Nb2W5 (space group R-3m), biaxial ε∥ = +1%, (0001) plane by PET-MAD-S 1.6 (machine-learned potential) -> energy relative to the unstrained cell 3.638 meV/atom, mean in-plane stress, positive in tension 3.521 GPa